compound	space group	system	theory	remark	result
VSn2	I4/mcm	-	HSE06	-	density of states within about 0.2 eV of the Fermi energy 0.503 states/eV per atom
La9ScSn2	P4/mmm	indium-for-tin substitution, 1 out of 4	PBEsol	-	density of states within about 0.4 eV of the Fermi energy 1.278 states/eV per atom
NbNi4Al5	P4/mmm	neutral aluminum vacancy (site 3 of 3), 40-atom cell, chemical potentials of the pure elements	MACE-MPA-0 (machine-learned potential)	-	energy of formation 2.44 eV
Co2Pt3Ni	P-3m1	-	PBEsol+SOC	-	density of states within about 0.4 eV of the Fermi energy 1.220 states/eV per atom; max. atomic spin moment ms 1.899 μ_B; maximum magnitude of the site-projected orbital moment 0.104 μ_B
hexagonal Ti5Si3	-	rhodium-for-titanium substitution (8-fold site), 1 out of 20	r2SCAN	-	energy of substitution 0.08 eV
LaRh2B2N	I4/mmm	chlorine-for-nitrogen substitution, 1 out of 5	r2SCAN+D3(BJ)-ATM	-	energy of substitution 1.80 eV
SrTe2	I4/mcm	(100) facet, 13.8 Å slab	N12-SX	-	calculated Eg (direct) 1.836 eV
LaYPd2	P4/mmm	neutral palladium on the yttrium site, 32-site supercell	PBEsol	-	density of states within about 0.4 eV of the Fermi energy 0.710 states/eV per atom
Ga7PAs5Sb	P1	silicon-for-gallium substitution (site 3 of 7), 1 out of 14	HSE06	-	calculated largest gap near EF 0.962 eV; calculated E_gap (HOMO-LUMO) 0.000 eV
A-site-ordered perovskite CaCu3Mn4O12	-	-	r2SCAN+rVV10	-	max. atomic spin moment ms 2.691 μ_B
V9Ir	C2/m	(100) facet, 18.0 Å slab	PBEsol	-	vacuum work function 3.90 eV
ScCuIn	P-62m	-	MACE-MPA-0 (machine-learned potential)	-	V/N 18.9 Å³ per atom
Sr2CdSb2	Cmc2_1	(100) facet, 4.7 Å slab	HSE06	-	⟨dNN⟩ 2.973 Å; distance between the top and bottom atomic planes of the slab 2.665 Å; smallest interatomic separation 2.840 Å
Sr2Pd3P3	Immm	-	PBEsol	-	bulk modulus B 105 GPa
NbAu2	P6/mmm	Mn substituting for Nb, 1 in 9	r2SCAN	doubtful	total spin moment ms of the cell 4.391 μ_B
Y2ScTe2	P4/mbm	(100) facet, 12.0 Å slab	BEEF-vdW	-	calculated VBM–CBM gap 0.00 eV
RbAgZnSe2	C2/m	Pb substituting for Ag, 1 in 6	r2SCAN+rVV10	-	energy of substitution 0.86 eV
Y4SiGeS2	I-4m2	(100) facet, 5.6 Å slab	r2SCAN	-	⟨dNN⟩ 2.807 Å; distance between the top and bottom atomic planes of the slab 3.228 Å; smallest interatomic separation 2.792 Å
LaRuIrAs2	I-4m2	-	r2SCAN	-	density of states within about 0.4 eV of the Fermi energy 0.496 states/eV per atom
In4Ga2As3Sb3	Pm	neutral gallium on the arsenic site (site 2 of 3), 24-site supercell	PBEsol	-	density of states within about 0.4 eV of the Fermi energy 0.199 states/eV per atom
TeSe2	-	phosphorus-for-selenium substitution in a sheet, 1 out of 24	PBEsol	-	vacuum work function 5.20 eV
NaTi5Se8	C2/m	neutral sodium interstitial, 28-atom cell, chemical potentials of the pure elements	PBEsol	-	energy of formation 0.03 eV
Ir2SbAsTe2	P2_1	-	HSE06	doubtful: two programs disagree under PBEsol	formation energy per atom -0.62 eV/atom
W2Mo2S7Te	Pm	-	HSE06+D3(BJ)	-	calculated largest gap near EF 1.182 eV; calculated E_gap (HOMO-LUMO) 1.182 eV
CeSi2	I4_1/amd	-	N12-SX	-	density of states within about 0.2 eV of the Fermi energy 0.716 states/eV per atom
TaNb2SiC4	P3m1	-	r2SCAN-L	-	density of states within about 0.4 eV of the Fermi energy 0.419 states/eV per atom
Si4C	Imm2	neutral silicon vacancy (site 5 of 5), 30-site supercell	PBEsol	-	density of states within about 0.4 eV of the Fermi energy 0.185 states/eV per atom
TiClI2	Ama2	-	HSE06+D3(BJ)	-	density of states within about 0.4 eV of the Fermi energy 0.030 states/eV per atom; spin polarization around the Fermi energy 98.68 %; max. atomic spin moment ms 0.896 μ_B
PtNi2Cu3	Cm	-	r2SCAN	doubtful: a missing or small moment may come from starting with too little spin, or none	density of states within about 0.2 eV of the Fermi energy 0.939 states/eV per atom
Pt2Pd5	C2/m	neutral Pd vacancy (next to 6 Pd and 6 Pt), 28-atom cell	r2SCAN	-	avg. 1NN radial relaxation around the defect (+ outward, − inward) -0.057 Å; largest atomic shift in the host crystal 0.081 Å
GaAl7P7As	Cm	neutral Li interstitial, 32-atom cell, from the pure elements	r2SCAN+D3(BJ)-ATM	-	energy of formation 0.45 eV
cubic BaSnO3	-	silver-for-tin substitution, 1 out of 7	HSE06	doubtful: it includes the strain energy of another functional's geometry	energy of substitution 8.03 eV